Computed values

* DyNiAl [P-62m], (10-10) surface, no spin: r2SCAN surface energy per unit area 1.57 J/m²